β-Si₃N₄(0001) slab terminated by 6.0 NH₂ and 6.0 NH per square nanometer of surface, surface N atom (bonded to 2 Si, and to Si of the adsorbate; 1.4 Å below the adsorbate-free surface's top heavy atom) beside the adsorbed product of the step N-H* + N-SiH3* → (N)2SiH2* + H2 (earlier: SiH3(NiPr2) binds at N-H and loses NiPr2 as HNiPr2), adsorbed at an areal density of 0.67/nm² by r²SCAN ΔSCF on r²SCAN+rVV10 geometries (remark: its lab check passed, but had no case like this; the product may have lower forms) => EB(N 1s) (adsorbate-free surface E_vac = 0, calibrated to one experimental line) 400.81 eV, N 1s CLS relative to the substrate component 0.39 eV, initial-state component of the N 1s binding energy shift with respect to the substrate line 0.26 eV, N 1s final-state shift vs. the substrate line 0.13 eV